DFT results

| compound | symmetry | system | method | result |
|---|---|---|---|---|
| Ba2Nb3O12Pb2Ta | I4mm, tetragonal | - | GGA-PBEsol | formation energy -2.57 eV per atom |
| Br2FeH4O2 | C2/m, monoclinic | neutral vacancy on the O sublattice, 36-atom supercell, referenced to the pure elements | GGA-PBEsol | formation energy 3.37 eV |
| Ca2AlGeAs | P21/m | (010) surface, 12.7 Å film | r2SCAN meta-GGA | surface energy 0.88 J/m² |
| IrMg3Y4 | P4/mmm, tetragonal | neutral vacancy on the Y sublattice (14-fold site), calculated in a cell of 32 atoms | HSE03 | density of states within about 0.4 eV of the Fermi level 0.693 states/eV per atom |